Calculated properties

formula & space group & system & theory & share of the mode's kinetic energy (on an O 1.69 Å from the defect's Si, the higher in share of 2 such) & share of the mode's kinetic energy (on the defect's Si) & share of the mode's kinetic energy (on an O 1.69 Å from the defect's Si, the lower in share of 2 such) & share of the mode's kinetic energy (on an O 1.64 Å from the defect's Si) & angle of the motion from a ⟨110⟩ direction (for the defect's Si) [degrees] \\
\hline
cubic Y2O3 & No. 206 & defect pair of a silicon dopant on an yttrium site and an yttrium vacancy defect, charge -2, C1 symmetry, local vibrational mode: the 3rd highest of 4, mainly a stretch of O-Si & r2SCAN & 0.52 & 0.34 & 0.03 & 0.03 & 21 \\